DFT results

Within optB88-vdW//r2SCAN+rVV10, the reaction [C5H4N]* + Ru(chd)(CO)3 → [C5H4N]Ru(chd)(CO)2* + CO (Ru(chd)(CO)3 = tricarbonyl(1,3-cyclohexadiene)ruthenium) at a full inhibitor layer of pyridine (bound by pyridine → C5H4N* + ½ H2; 4.7 per nm²), less one molecule per cell, on clean copper (111) surface (supercell area of 1.48 nm²) (remark: not checked against measurements; from a constrained structure, not a true saddle) is found to have a transition-state energy (relative to the separated reactants) of 2.43 eV and an activation barrier (from the adsorbed state) of 3.28 eV.

The reaction Hf(MeCp)2Me2 → Hf(MeCp)Me2* + MeCp* (Hf(MeCp)2Me2 = dimethylbis(methylcyclopentadienyl)hafnium) at a full inhibitor layer of bis(dimethylamino)dimethylsilane (bound by SiMe2(NMe2)2 → SiC4H12N* + C2H6N*; 1.3 per nm²) on clean tungsten (110) surface (supercell area of 1.48 nm²) was studied in r2SCAN+rVV10 (remark: not checked against measurements; from a constrained structure, not a true saddle; the inhibitors move aside, over an unknown barrier), where its transition-state energy (relative to the separated reactants) equals 4.02 eV and its activation barrier (from the adsorbed state) equals 4.72 eV.

The reaction CoCp2 → C10H9Co* + H* (by C-H scission; CoCp2 = bis(cyclopentadienyl)cobalt) at a full inhibitor layer of aniline (bound by aniline → C6H6N* + ½ H2; 1.9 per nm²), less one molecule per cell, on bare Ru(0001) (1.57 nm² cell) was studied in optB88-vdW//r2SCAN+rVV10 (remark: not checked against measurements), where its transition-state energy (relative to the separated reactants) equals -1.00 eV, its activation barrier (from the adsorbed state) equals 0.25 eV, its shift of the transition-state energy by the inhibitor (inhibited less uninhibited surface, each at its best site) equals 0.29 eV and its reaction energy (from the separated reactants to the adsorbed products) equals -1.92 eV.

Within ωB97M-V//r2SCAN+rVV10, the reaction [C3H3N2]H* + HfCl4 → [C3H3N2]HfCl3* + HCl at a full inhibitor layer of imidazole (bound by imidazole + OH* → C3H3N2* + H2O; 3.3 per nm²) on OH-terminated amorphous HfO₂ (6.7 OH nm⁻²) (supercell area of 1.19 nm²) (remark: not checked against measurements; an unconfirmed saddle; one patch of a glass that a learned potential made) is found to have a transition-state energy (relative to the separated reactants) of 0.01 eV and an activation barrier (from the adsorbed state) of 2.33 eV.

Within r2SCAN+rVV10, the reaction [C5H4N]* + Mo(CO)6 → [C5H4N]Mo(CO)5* + CO at a full inhibitor layer of pyridine (bound by pyridine → C5H4N* + ½ H2; 4.5 per nm²) on bare TiN(100) (1.78 nm² cell) (remark: not checked against measurements; from a constrained structure, not a true saddle) is found to have a transition-state energy (relative to the separated reactants) of 4.94 eV.

The reaction [C10H22Si]H* + RuO4 → [C10H22Si]ORuO2(OH)* at a full inhibitor layer of (dimethylamino)dimethyl(octyl)silane (bound by SiMe2(nOct)(NMe2) + H* → SiC10H23* + C2H7N; 2.8 per nm²) on OH-terminated amorphous SiO₂ (4.1 OH nm⁻²) (supercell area of 1.45 nm²) was studied in optB88-vdW//r2SCAN+rVV10 (remark: not checked against measurements; one patch of a glass that a learned potential made; the reference layer relaxed to a lower form; the slab has a lower form), where its transition-state energy (relative to the separated reactants) equals 0.41 eV, its activation barrier (from the adsorbed state) equals 1.09 eV and its reaction energy (from the separated reactants to the adsorbed products) equals -1.09 eV.